{"formula": "an O vacancy with added 2 H near the interface of amorphous Al2O3 on ZnO(11-20)", "case": "0.5 Å into the amorphous Al2O3 from interface 1", "xc": "r2SCAN", "remark": "one site in one model; a lower structure may be missing; the passivant doesn't stay bonded at the defect; includes a wider rearrangement of the stack; not checked against measurements", "binding energy (positive if bound) relative to 2 separate atoms of interstitial H 4.2 Å into the amorphous Al2O3 (Fermi level at the VBM of ZnO) [eV]": -4.69}